Computed values

YSeF [P21/m]
functional: r2SCAN meta-GGA
u<sub>rms</sub>(F) along a at 298 K: 0.156 Å
√⟨u_b²⟩ of F at 298 K: 0.091 Å
rms thermal displacement of F atoms parallel to c at 298 K: 0.115 Å

double perovskite Nd<sub>2</sub>CoMnO<sub>6</sub>
functional: r2SCAN+U
u<sub>rms</sub>(Mn) along a at 298 K: 0.054 Å
√⟨u_b²⟩ of Mn at 298 K: 0.056 Å
rms thermal displacement of Mn atoms parallel to c at 298 K: 0.054 Å
u<sub>rms</sub>(O) along a at 298 K: 0.076 Å
√⟨u_b²⟩ of O at 298 K: 0.079 Å
rms thermal displacement of O atoms parallel to c at 298 K: 0.077 Å

Bi3InS6 [Cmc21]
functional: r2SCAN+rVV10
u<sub>rms</sub>(Bi) along a at 298 K: 0.154 Å
√⟨u_b²⟩ of Bi at 298 K: 0.148 Å
rms thermal displacement of Bi atoms parallel to c at 298 K: 0.125 Å
u<sub>rms</sub>(In) along a at 298 K: 0.139 Å
√⟨u_b²⟩ of In at 298 K: 0.121 Å
rms thermal displacement of In atoms parallel to c at 298 K: 0.094 Å

Zn<sub>2</sub>SnSe<sub>4</sub> (zinc tin selenide) [I-4]
functional: r2SCAN+rVV10
rms thermal displacement of Zn atoms parallel to c at 298 K: 0.117 Å
r.m.s. amplitude of thermal vibration of Zn transverse to the c-axis at T = 298 K: 0.119 Å
rms thermal displacement of Sn atoms parallel to c at 298 K: 0.102 Å
r.m.s. amplitude of thermal vibration of Sn transverse to the c-axis at T = 298 K: 0.098 Å
rms thermal displacement of Se atoms parallel to c at 298 K: 0.103 Å
r.m.s. amplitude of thermal vibration of Se transverse to the c-axis at T = 298 K: 0.107 Å

CuGa3As2Se2 [P-4m2]
functional: r2SCAN meta-GGA
rms thermal displacement of Cu atoms parallel to c at 298 K: 0.127 Å
r.m.s. amplitude of thermal vibration of Cu transverse to the c-axis at T = 298 K: 0.124 Å
rms thermal displacement of Ga atoms parallel to c at 298 K: 0.095 Å
r.m.s. amplitude of thermal vibration of Ga transverse to the c-axis at T = 298 K: 0.092 Å
rms thermal displacement of As atoms parallel to c at 298 K: 0.087 Å
r.m.s. amplitude of thermal vibration of As transverse to the c-axis at T = 298 K: 0.084 Å

K<sub>2</sub>MnF<sub>5</sub>·H<sub>2</sub>O [P2<sub>1</sub>/m]
functional: r2SCAN+U
u<sub>rms</sub>(O) along a at 298 K: 0.187 Å
√⟨u_b²⟩ of O at 298 K: 0.154 Å
rms thermal displacement of O atoms parallel to c at 298 K: 0.201 Å
u<sub>rms</sub>(H) along a at 298 K: 0.206 Å
√⟨u_b²⟩ of H at 298 K: 0.181 Å
rms thermal displacement of H atoms parallel to c at 298 K: 0.215 Å

BaNi2(AsO4)2 [R-3]
functional: r2SCAN+U
rms thermal displacement of Ba atoms parallel to c at 298 K: 0.116 Å
r.m.s. amplitude of thermal vibration of Ba transverse to the c-axis at T = 298 K: 0.100 Å
rms thermal displacement of Ni atoms parallel to c at 298 K: 0.087 Å
r.m.s. amplitude of thermal vibration of Ni transverse to the c-axis at T = 298 K: 0.066 Å
rms thermal displacement of As atoms parallel to c at 298 K: 0.075 Å
r.m.s. amplitude of thermal vibration of As transverse to the c-axis at T = 298 K: 0.064 Å

CaFeOSe [Pnma]
functional: r2SCAN meta-GGA
u<sub>rms</sub>(O) along a at 298 K: 0.091 Å
√⟨u_b²⟩ of O at 298 K: 0.101 Å
rms thermal displacement of O atoms parallel to c at 298 K: 0.096 Å
u<sub>rms</sub>(Se) along a at 298 K: 0.089 Å
√⟨u_b²⟩ of Se at 298 K: 0.095 Å
rms thermal displacement of Se atoms parallel to c at 298 K: 0.106 Å

RbInTe<sub>2</sub> (rubidium indium telluride) [I4/mcm]
functional: r2SCAN+rVV10
rms thermal displacement of Rb atoms parallel to c at 298 K: 0.139 Å
r.m.s. amplitude of thermal vibration of Rb transverse to the c-axis at T = 298 K: 0.161 Å
rms thermal displacement of In atoms parallel to c at 298 K: 0.107 Å
r.m.s. amplitude of thermal vibration of In transverse to the c-axis at T = 298 K: 0.147 Å
rms thermal displacement of Te atoms parallel to c at 298 K: 0.125 Å
r.m.s. amplitude of thermal vibration of Te transverse to the c-axis at T = 298 K: 0.135 Å

boron disulfide (BS<sub>2</sub>) [P2<sub>1</sub>/c]
functional: r2SCAN+rVV10
u<sub>rms</sub>(B) along a at 298 K: 0.135 Å
√⟨u_b²⟩ of B at 298 K: 0.106 Å
rms thermal displacement of B atoms parallel to c at 298 K: 0.154 Å
u<sub>rms</sub>(S) along a at 298 K: 0.132 Å
√⟨u_b²⟩ of S at 298 K: 0.110 Å
rms thermal displacement of S atoms parallel to c at 298 K: 0.190 Å

calcium oxide (CaO) [P6<sub>3</sub>/mmc]
functional: r2SCAN meta-GGA
rms thermal displacement of Ca atoms parallel to c at 298 K: 0.071 Å
r.m.s. amplitude of thermal vibration of Ca transverse to the c-axis at T = 298 K: 0.084 Å
rms thermal displacement of O atoms parallel to c at 298 K: 0.078 Å
r.m.s. amplitude of thermal vibration of O transverse to the c-axis at T = 298 K: 0.092 Å

ZnVSiO<sub>5</sub> [P-1]
functional: r2SCAN+U
u<sub>rms</sub>(Zn) along a at 298 K: 0.066 Å
√⟨u_b²⟩ of Zn at 298 K: 0.089 Å
rms thermal displacement of Zn atoms parallel to c at 298 K: 0.128 Å
u<sub>rms</sub>(V) along a at 298 K: 0.061 Å
√⟨u_b²⟩ of V at 298 K: 0.066 Å
rms thermal displacement of V atoms parallel to c at 298 K: 0.067 Å

GaSb<sub>3</sub>(PO<sub>4</sub>)<sub>6</sub> [R3]
functional: r2SCAN meta-GGA
rms thermal displacement of O atoms parallel to c at 298 K: 0.103 Å
r.m.s. amplitude of thermal vibration of O transverse to the c-axis at T = 298 K: 0.096 Å

Na<sub>3</sub>TlBr<sub>6</sub> (sodium thallium bromide) [P2<sub>1</sub>/c]
functional: r2SCAN+rVV10
u<sub>rms</sub>(Na) along a at 298 K: 0.203 Å
√⟨u_b²⟩ of Na at 298 K: 0.172 Å
rms thermal displacement of Na atoms parallel to c at 298 K: 0.241 Å
u<sub>rms</sub>(Tl) along a at 298 K: 0.147 Å
√⟨u_b²⟩ of Tl at 298 K: 0.135 Å
rms thermal displacement of Tl atoms parallel to c at 298 K: 0.149 Å

Na5TaO5 [C2/c]
functional: r2SCAN meta-GGA
u<sub>rms</sub>(O) along a at 298 K: 0.092 Å
√⟨u_b²⟩ of O at 298 K: 0.113 Å
rms thermal displacement of O atoms parallel to c at 298 K: 0.095 Å

Ba<sub>3</sub>AlAs<sub>3</sub> (barium aluminum arsenide) [Cmce]
functional: r2SCAN+rVV10
u<sub>rms</sub>(As) along a at 298 K: 0.108 Å
√⟨u_b²⟩ of As at 298 K: 0.116 Å
rms thermal displacement of As atoms parallel to c at 298 K: 0.109 Å

CaNi<sub>4</sub>B (calcium nickel boride) [P6/mmm]
functional: r2SCAN meta-GGA
rms thermal displacement of Ca atoms parallel to c at 298 K: 0.086 Å
r.m.s. amplitude of thermal vibration of Ca transverse to the c-axis at T = 298 K: 0.088 Å
rms thermal displacement of Ni atoms parallel to c at 298 K: 0.073 Å
r.m.s. amplitude of thermal vibration of Ni transverse to the c-axis at T = 298 K: 0.089 Å
rms thermal displacement of B atoms parallel to c at 298 K: 0.072 Å
r.m.s. amplitude of thermal vibration of B transverse to the c-axis at T = 298 K: 0.081 Å

C<sub>7</sub>H<sub>2</sub>NBr<sub>2</sub>Cl [P2<sub>1</sub>/m]
functional: r2SCAN+rVV10
u<sub>rms</sub>(C) along a at 298 K: 0.157 Å
√⟨u_b²⟩ of C at 298 K: 0.154 Å
rms thermal displacement of C atoms parallel to c at 298 K: 0.160 Å
u<sub>rms</sub>(H) along a at 298 K: 0.226 Å
√⟨u_b²⟩ of H at 298 K: 0.180 Å
rms thermal displacement of H atoms parallel to c at 298 K: 0.234 Å

Ca<sub>2</sub>HfSnN<sub>4</sub> (calcium hafnium tin nitride) [P2/m]
functional: r2SCAN meta-GGA
u<sub>rms</sub>(Sn) along a at 298 K: 0.063 Å
√⟨u_b²⟩ of Sn at 298 K: 0.054 Å
rms thermal displacement of Sn atoms parallel to c at 298 K: 0.067 Å
u<sub>rms</sub>(N) along a at 298 K: 0.068 Å
√⟨u_b²⟩ of N at 298 K: 0.065 Å
rms thermal displacement of N atoms parallel to c at 298 K: 0.067 Å

As<sub>2</sub>Te<sub>2</sub>Se [R-3m]
functional: r2SCAN+rVV10
rms thermal displacement of As atoms parallel to c at 298 K: 0.168 Å
r.m.s. amplitude of thermal vibration of As transverse to the c-axis at T = 298 K: 0.135 Å
rms thermal displacement of Te atoms parallel to c at 298 K: 0.106 Å
r.m.s. amplitude of thermal vibration of Te transverse to the c-axis at T = 298 K: 0.104 Å
rms thermal displacement of Se atoms parallel to c at 298 K: 0.135 Å
r.m.s. amplitude of thermal vibration of Se transverse to the c-axis at T = 298 K: 0.110 Å

NiIrTeO<sub>6</sub> [P-31c]
functional: r2SCAN+U
rms thermal displacement of Ni atoms parallel to c at 298 K: 0.075 Å
r.m.s. amplitude of thermal vibration of Ni transverse to the c-axis at T = 298 K: 0.069 Å
rms thermal displacement of Ir atoms parallel to c at 298 K: 0.060 Å
r.m.s. amplitude of thermal vibration of Ir transverse to the c-axis at T = 298 K: 0.053 Å
rms thermal displacement of Te atoms parallel to c at 298 K: 0.062 Å
r.m.s. amplitude of thermal vibration of Te transverse to the c-axis at T = 298 K: 0.057 Å

Sr<sub>2</sub>OI<sub>2</sub> [Ibam]
functional: r2SCAN+rVV10
u<sub>rms</sub>(Sr) along a at 298 K: 0.153 Å
√⟨u_b²⟩ of Sr at 298 K: 0.129 Å
rms thermal displacement of Sr atoms parallel to c at 298 K: 0.112 Å
u<sub>rms</sub>(O) along a at 298 K: 0.135 Å
√⟨u_b²⟩ of O at 298 K: 0.131 Å
rms thermal displacement of O atoms parallel to c at 298 K: 0.102 Å

Ba<sub>3</sub>InRhO<sub>6</sub> (barium indium rhodium oxide) [R-3c]
functional: r2SCAN meta-GGA
rms thermal displacement of O atoms parallel to c at 298 K: 0.082 Å
r.m.s. amplitude of thermal vibration of O transverse to the c-axis at T = 298 K: 0.086 Å

Lu<sub>15</sub>ScO<sub>24</sub> (lutetium scandium oxide) [C2]
functional: r2SCAN meta-GGA
u<sub>rms</sub>(O) along a at 298 K: 0.072 Å
√⟨u_b²⟩ of O at 298 K: 0.072 Å
rms thermal displacement of O atoms parallel to c at 298 K: 0.072 Å

KAgP<sub>2</sub>O<sub>6</sub> [P2<sub>1</sub>/c]
functional: r2SCAN meta-GGA
u<sub>rms</sub>(K) along a at 298 K: 0.153 Å
√⟨u_b²⟩ of K at 298 K: 0.146 Å
rms thermal displacement of K atoms parallel to c at 298 K: 0.149 Å
u<sub>rms</sub>(Ag) along a at 298 K: 0.154 Å
√⟨u_b²⟩ of Ag at 298 K: 0.128 Å
rms thermal displacement of Ag atoms parallel to c at 298 K: 0.153 Å

Rb<sub>2</sub>Sn(IO<sub>3</sub>)<sub>6</sub> [R-3]
functional: r2SCAN meta-GGA
rms thermal displacement of Rb atoms parallel to c at 298 K: 0.129 Å
r.m.s. amplitude of thermal vibration of Rb transverse to the c-axis at T = 298 K: 0.130 Å
rms thermal displacement of Sn atoms parallel to c at 298 K: 0.094 Å
r.m.s. amplitude of thermal vibration of Sn transverse to the c-axis at T = 298 K: 0.088 Å
rms thermal displacement of I atoms parallel to c at 298 K: 0.100 Å
r.m.s. amplitude of thermal vibration of I transverse to the c-axis at T = 298 K: 0.094 Å

Ba<sub>6</sub>Re<sub>2</sub>ON<sub>6</sub> [R-3]
functional: r2SCAN meta-GGA
rms thermal displacement of N atoms parallel to c at 298 K: 0.143 Å
r.m.s. amplitude of thermal vibration of N transverse to the c-axis at T = 298 K: 0.107 Å

Zn<sub>3</sub>Fe<sub>8</sub>GaO<sub>16</sub> (zinc iron gallium oxide) [Pm]
functional: r2SCAN+U
u<sub>rms</sub>(Ga) along a at 298 K: 0.063 Å
√⟨u_b²⟩ of Ga at 298 K: 0.063 Å
rms thermal displacement of Ga atoms parallel to c at 298 K: 0.061 Å
u<sub>rms</sub>(O) along a at 298 K: 0.072 Å
√⟨u_b²⟩ of O at 298 K: 0.071 Å
rms thermal displacement of O atoms parallel to c at 298 K: 0.071 Å

defect pyrochlore CsFe<sub>2</sub>F<sub>6</sub> [Pnma]
functional: r2SCAN+U
u<sub>rms</sub>(F) along a at 298 K: 0.134 Å
√⟨u_b²⟩ of F at 298 K: 0.130 Å
rms thermal displacement of F atoms parallel to c at 298 K: 0.131 Å

NaAl(PO4)F [C2/c]
functional: r2SCAN meta-GGA
u<sub>rms</sub>(Na) along a at 298 K: 0.122 Å
√⟨u_b²⟩ of Na at 298 K: 0.074 Å
rms thermal displacement of Na atoms parallel to c at 298 K: 0.176 Å
u<sub>rms</sub>(Al) along a at 298 K: 0.064 Å
√⟨u_b²⟩ of Al at 298 K: 0.062 Å
rms thermal displacement of Al atoms parallel to c at 298 K: 0.059 Å

Cs<sub>3</sub>NbSe<sub>4</sub> (cesium niobium selenide) [Pnma]
functional: r2SCAN+rVV10
u<sub>rms</sub>(Se) along a at 298 K: 0.161 Å
√⟨u_b²⟩ of Se at 298 K: 0.190 Å
rms thermal displacement of Se atoms parallel to c at 298 K: 0.169 Å

MgMnVF<sub>6</sub> (magnesium manganese vanadium fluoride) [P4<sub>2</sub>nm]
functional: r2SCAN+U
rms thermal displacement of Mg atoms parallel to c at 298 K: 0.077 Å
r.m.s. amplitude of thermal vibration of Mg transverse to the c-axis at T = 298 K: 0.087 Å
rms thermal displacement of Mn atoms parallel to c at 298 K: 0.079 Å
r.m.s. amplitude of thermal vibration of Mn transverse to the c-axis at T = 298 K: 0.091 Å
rms thermal displacement of V atoms parallel to c at 298 K: 0.073 Å
r.m.s. amplitude of thermal vibration of V transverse to the c-axis at T = 298 K: 0.079 Å